{"formula": "Nb2AgLiN3F3", "sg": "C2, No. 5", "xc": "PBEsol", "remark": "doubtful: the cell and its end members may not have kept one structure", "ΔE_mix vs. C2 Li2Nb2N3F3 and C2 Ag2Nb2N3F3 [meV per atom]": -18.77}